[PBEsol] Sr4PtPd5P6 (Immm), neutral Sr interstitial, 32-atom cell, from the pure elements: formation energy = 3.49 eV